Simulation summary

1. Ti4WCu3 (space group P4/mmm): MACE-MPA-0 (machine-learned potential) (remark: without LO-TO splitting) highest-frequency Γ mode without LO–TO splitting 231 cm⁻¹
2. Ti2N2BrI (space group No. 25): rev-vdW-DF2 (remark: without LO-TO splitting) highest-frequency Γ mode without LO–TO splitting 624 cm⁻¹
3. KVN2 (space group No. 227): PET-MAD-S 1.6 (machine-learned potential) (remark: without LO-TO splitting) highest-frequency Γ mode without LO–TO splitting 1091 cm⁻¹
4. Cu5Zn2Al (space group I4/mmm): HSE06 (remark: without LO-TO splitting) highest-frequency Γ mode without LO–TO splitting 279 cm⁻¹